{"compound": "MgGePN", "space_group": "I212121", "method": "r2SCAN", "mean nearest-neighbour (NN) distance of nitrogen for a coordination number of 4 [Å]": 2.069}
{"compound": "monoclinic BaHBrCl", "space_group": "Pm, no. 6", "system": "+1% biaxial strain in the (001) plane", "method": "r2SCAN+D4", "calculated smallest valence-to-conduction band gap at the same k-point [eV]": 5.562}
{"compound": "monoclinic YAlI4", "space_group": "C2/m, no. 12", "method": "LDA", "calculated bandgap energy [eV]": 0.4}
{"compound": "Cr3WSb8", "space_group": "P422", "system": "-3.6% biaxial strain in the (110) plane, other dimensions held", "method": "r2SCAN", "minimum optical phonon frequency ω_min at the Γ point (imaginary modes negative) [cm-1]": 50.84}
{"compound": "rhombohedral Zr2Pt2GeSi", "space_group": "R3m, no. 160", "method": "WC", "calculated bandgap energy [eV]": 1.3}
{"compound": "TaVSi2As2", "space_group": "P4mm", "method": "MS-PBEl", "atomic volume [Å³/atom]": 15}
{"compound": "zinc blende gallium arsenide", "space_group": "F-43m, no. 216", "system": "+6.75% shear strain between [001] and [110]", "method": "r2SCAN+SOC", "elastic strain energy [meV/atom]": 19.48, "shear stress σs [GPa]": 4.058}
{"compound": "cubic Ta3As", "space_group": "Pm-3n, no. 223", "system": "on the lattice of V3As", "method": "WC", "remark": "doubtful", "density of states within about 0.2 eV of the Fermi energy [states/eV per atom]": 0.365}